DFT results

- monoclinic TiBr3Cl [C2, no. 5]: MACE-MPA-0 (machine-learned potential) (remark: doubtful: it includes the strain energy of another functional's geometry) mixing energy relative to TiCl4 and TiBr4 in the C2/c structure -7.104 meV atom⁻¹